Simulation summary

TiSnS$_4$ [P2$_1$/c, No. 14] / LDA / electronic density of states near the Fermi level (within about 0.4 eV): 0.421 states/eV per atom
Ag$_7$InSn$_2$ [C2/m, No. 12] / GAM / electronic density of states near the Fermi level (within about 0.4 eV): 0.317 states/eV per atom / ΔH$_{mix}$ relative to Ag$_7$Sn$_3$ (C2/m) and Ag$_7$In$_3$ (C2/m): 1.461 meV per atom
SnZrNb$_2$S$_8$ [P3m1, No. 156] / r2SCAN+D3(BJ)-ATM / electronic density of states near the Fermi level (within about 0.4 eV): 0.346 states/eV per atom
La2Pt4CuSi3 [C222] / GGA-PBEsol / electronic density of states near the Fermi level (within about 0.4 eV): 0.542 states/eV per atom
TiPt$_4$S$_3$Se$_7$ [P3m1, No. 156] / LDA / electronic density of states near the Fermi level (within about 0.4 eV): 0.276 states/eV per atom
HfVS2Te2 [P2/m], Sb substituting for Te, 1 in 8 / rVV10 / electronic density of states near the Fermi level (within about 0.4 eV): 0.631 states/eV per atom / spin polarisation in the vicinity of the Fermi level: 51.36 % / net magnetic moment of the simulation cell (spin only): 5.069 μ_B / maximum spin magnetic moment on a single atom: 1.384 μ_B
Fe6AlGaSi4 [P6/mmm] / HISS / electronic density of states near the Fermi level (within about 0.4 eV): 0.206 states/eV per atom / spin polarisation in the vicinity of the Fermi level: -22.45 % / maximum spin magnetic moment on a single atom: 2.481 μ_B
Pd$_2$B [Pnnm, No. 58], Mg substitutional on Pd, 1-in-16 replacement / HSEsol / electronic density of states near the Fermi level (within about 0.4 eV): 0.199 states/eV per atom
La$_2$Ni$_4$GeP$_3$ [Cmm2, No. 35] / HSE / electronic density of states near the Fermi level (within about 0.4 eV): 0.319 states/eV per atom
cubic ReO$_3$, N substitutional on O, 8.33% N-doped / LDA / electronic density of states near the Fermi level (within about 0.4 eV): 0.192 states/eV per atom
W3MoC4 [P-6m2] / GGA-PBEsol / electronic density of states near the Fermi level (within about 0.4 eV): 0.178 states/eV per atom
Hf$_2$NbWC$_4$ [P$\bar{1}$, No. 2], Mn substitutional on Nb, 1-in-4 replacement / r²SCAN (remark: doubtful) / electronic density of states near the Fermi level (within about 0.4 eV): 0.304 states/eV per atom / net magnetic moment of the simulation cell (spin only): 3.094 μ_B / maximum spin magnetic moment on a single atom: 3.022 μ_B
TiTa$_2$AlC$_2$ [P6$_3$/mmc, No. 194], Si substitutional on Al, 1-in-8 replacement / r²SCAN / electronic density of states near the Fermi level (within about 0.4 eV): 0.271 states/eV per atom
TaWMo$_2$Se$_8$ [P$\bar{6}$m2, No. 187] / LDA / electronic density of states near the Fermi level (within about 0.4 eV): 0.221 states/eV per atom
Ga$_5$AlSn [P4/mmm, No. 123] / GGA-PBEsol / electronic density of states near the Fermi level (within about 0.4 eV): 0.406 states/eV per atom
Hf$_3$Ge [P1, No. 1] / r2SCAN+SOC / electronic density of states near the Fermi level (within about 0.4 eV): 0.793 states/eV per atom